NiNa4TeO6 in P-1 by DFT-PBEsol => maximum site-projected spin moment 1.544 μ_B
TiCo4Pt intermetallic in F-43m by DFT-PBEsol => mean density of states in a window of roughly ±0.4 eV centred on E_F 1.300 states/eV per atom, DOS spin polarization near E_F -59.59 %, maximum site-projected spin moment 1.478 μ_B
GdSn2 intermetallic in Cmcm, (010) face, 8.1 Å film by PBEsol+U+SOC => calculated VBM–CBM gap 0.00 eV
Cd2HfSnO6 in R3, Al substituting for Sn, 1 in 4 by optPBE-vdW (remark: doubtful: the moment doesn't fit the electron count, so bands are partly filled on this k-mesh) => calculated largest E_g near the Fermi energy 2.107 eV, calculated electronic gap between occupied and empty levels 0.000 eV